{"compound": "Cs2IBr", "space_group": "Fm-3m, No. 225", "system": "-0.8% equibiaxial strain in (001)", "method": "DFT (PBEsol)", "elastic strain energy [meV atom⁻¹]": 0.568, "half-trace of the in-plane stress tensor (compression negative) [GPa]": -0.247}
{"compound": "GaAl2B2N5", "space_group": "R3m, No. 160", "system": "-3.6% strain along the [0001] axis, no transverse cell relaxation", "method": "DFT (PBE)", "elastic strain energy [meV atom⁻¹]": 22.84, "uniaxial tensile stress (negative in compression) [GPa]": -22.80}
{"compound": "scandium aluminate", "space_group": "C2/m, No. 12", "system": "uniaxial strain ∥ [100]: -2.25%", "method": "DFT (PBEsol)", "elastic strain energy [meV atom⁻¹]": 3.454, "uniaxial tensile stress (negative in compression) [GPa]": -4.065}
{"compound": "Cu4Zn4AsP3", "space_group": "P-43m, No. 215", "system": "+3% equibiaxial strain in (001)", "method": "r²SCAN+rVV10", "remark": "doubtful", "elastic strain energy [meV atom⁻¹]": 8.227}
{"compound": "europium(II) hydride", "space_group": "Pnma, No. 62", "system": "+0.75% equibiaxial strain in (001)", "method": "SevenNet-l3i5+D3(BJ) (machine-learned potential)", "elastic strain energy [meV atom⁻¹]": 0.369, "half-trace of the in-plane stress tensor (compression negative) [GPa]": 0.602}
{"compound": "4H-silicon carbide", "space_group": "P63mc, No. 186", "system": "(0001) in-plane biaxial strain of +4.5%, no out-of-plane cell relaxation", "method": "DFT (PBEsol)", "elastic strain energy [meV atom⁻¹]": 71.55, "half-trace of the in-plane stress tensor (compression negative) [GPa]": 22.36}
{"compound": "boron nitride", "space_group": "Fmm2, No. 42", "system": "uniaxial strain ∥ [001]: -3%", "method": "DFT-LDA", "elastic strain energy [meV atom⁻¹]": 21.89, "uniaxial tensile stress (negative in compression) [GPa]": -27.76}
{"compound": "ZrSi5N8", "space_group": "Pm, No. 6", "system": "+3% equibiaxial strain in (010)", "method": "PET-OMAD-S (machine-learned potential)", "elastic strain energy [meV atom⁻¹]": 27.71, "half-trace of the in-plane stress tensor (compression negative) [GPa]": 12.48}